Computed values

When H atom transfer from adsorbed SiH₃Cl to the Si-terminated Mo₅Si₃(110) surface, leaving SiH₂Cl* is calculated with optB88-vdW//rev-vdW-DF2 (remark: not checked against measurements), the reaction energy (each species adsorbed separately) is -0.78 eV.
When an In atom (with a share of the trapped electrons; neighbours O at 2.09, 2.27, 2.28 and 2.39 Å; nearest metal Zn at 2.77 Å; 1.59 Å from the defect) at an O vacancy (charge 0; the missing O was bonded to 1 In, 1 Ga and 2 Zn; nearest metals In at 1.6 Å, Zn at 1.8 Å, Ga at 2.3 Å, Zn at 2.8 Å and Ga at 3.4 Å) in amorphous phase of InGaZnO₄ (270 K/ps quench) is calculated with r²SCAN (remark: such values missed their lab check, which had only other elements; a learned potential made the glass), the quadrupole coupling C_Q of ¹¹⁵In is -247 MHz and the field-gradient asymmetry η is 0.72.